Calculated properties

VTaC2 [P-6, no. 174] by revPBE => formation enthalpy -0.06 eV/atom
ordered Sr0.5Ca0.5NbO3 [P4/mmm, no. 123] by LDA (remark: doubtful: it includes the strain energy of another functional's geometry) => formation enthalpy -3.22 eV/atom
SnHfS4 [Imma, no. 74] by PET-OMAD-S (machine-learned potential) => formation enthalpy -0.97 eV/atom
V3PbO4F6 [Fm-3m, no. 225] by PBE+U => formation enthalpy -2.54 eV/atom
RuTa2N3 [P-6, no. 174] by SCAN (remark: doubtful: it includes the strain energy of another functional's geometry) => formation enthalpy -0.48 eV/atom
SbGaAs2 [Pm] by r2SCAN (remark: doubtful: it includes the strain energy of another functional's geometry) => formation enthalpy -0.07 eV/atom
BiSnSbTe4, sheet by PBE => formation enthalpy -0.21 eV/atom
ordered AlP0.5As0.5 [R3m, no. 160] by LDA => formation enthalpy -0.53 eV/atom
Cu2AlGaO4 [P-3m1] by PBE => formation enthalpy -1.66 eV/atom
Ti2CN [P4/mmm, no. 123] by PBE => formation enthalpy -1.35 eV/atom
CdSnCu2S4 [C2] by PBE+D3(BJ) (remark: doubtful) => formation enthalpy -0.34 eV/atom
ordered In0.5Ga0.5S [P63mc, no. 186] by PET-OMAD-S+D3(BJ) (machine-learned potential) => formation enthalpy -0.63 eV/atom
HgZnSSe [P3m1] by optB88-vdW (remark: doubtful: it includes the strain energy of another functional's geometry) => formation enthalpy -0.44 eV/atom
BiCd2AsS6 [P-31m, no. 162] by PBE => formation enthalpy -0.20 eV/atom
defect chalcopyrite manganese thiogallate by PW91 (remark: doubtful: it includes the strain energy of another functional's geometry) => formation enthalpy -0.76 eV/atom
Pt2Fe [P-3m1, no. 164] by rVV10 => formation enthalpy -0.13 eV/atom